Computed values

Formula & Symmetry & System & Theory & Result \\
\hline
LiHg₃ & P6₃/mmc & (0001) plane strained biaxially by +2.4% & PET-OMat-S (machine-learned potential) & volume per atom 23.1 Å³ per atom \\
Ge₃S₂Se₂Te₂ & C2/m & - & rev-vdW-DF2 & volume per atom 23.9 Å³ per atom \\
PtS₂ (platinum(IV) sulfide) & - & atomically thin sheet & rSCAN & electron affinity (EA) 4.68 eV \\
YRu₂P₂ & I4/mmm & - & PET-OMat-S (machine-learned potential) & lowest ω_opt(Γ) (< 0 if imaginary) 113.8 cm^-1 \\
MnPtGa & P6₃/mmc & under uniaxial strain of +1% in the [11̄00] direction, other dimensions fixed & PET-OMat-S (machine-learned potential) & elastic strain energy 1.007 meV/atom; σ_uniaxial (tensile > 0) 2.127 GPa \\
WVN2 & P3m1 & +1.8% shear strain between [1-100] and [11-20] & r²SCAN & density of states within about 0.2 eV of the Fermi energy 0.626 states/eV per atom; elastic strain energy 0.858 meV/atom; shear component of the stress tensor 1.323 GPa \\
Sr₂TiRuS₆ & I4/m & - & PW91 & density of states within about 0.2 eV of the Fermi energy 0.292 states/eV per atom \\
Rb₂LiVS₄ & Fddd & - & PBEsol & enthalpy of formation -1.19 eV per atom \\